First-principles data

r2SCAN+U+rVV10 run on Tl2VI2Br4 [Immm] finished: ΔEf = -0.77 eV atom⁻¹